DFT results

compound & system & functional & remark & ¹⁷O quadrupole coupling constant (C_Q) [MHz] & quadrupolar asymmetry parameter η_Q \\
\hline
amorphous InGaZnO4 (cooled at 3 K/ps) & O atom (bonded to 2 In and 1 Ga; 2.57 Å from the defect) at an O vacancy holding one H (charge -1; as H on metal; the missing O was bonded to 1 In and 2 Ga; nearest metals Ga at 1.6 Å, In at 1.6 Å, Ga at 2.2 Å, In at 3.1 Å and Ga at 3.6 Å) & r2SCAN & such values missed their lab check; a learned potential made the glass; metals trap two of the electrons, and in HSE06 such forms are almost never as stable as charge +1 & 5.60 & 0.16 \\